1. Na2PtSe2 (Cmmm): r²SCAN+rVV10 magnetic moment per atom 0.00 Bohr magnetons per atom
2. orthorhombic magnesium indium fluoride (MgIn2F4) (Imm2, orthorhombic): r2SCAN formation energy -2.62 eV/atom
3. tetragonal cesium silver cobalt fluoride (Cs2AgCoF6) (I4/mmm, tetragonal): r²SCAN+U volume 17.0 Å3/atom
4. monoclinic barium copper thorium telluride (BaCu2ThTe4) (C2/m, monoclinic): HSEsol magnetic moment per atom 0.00 Bohr magnetons per atom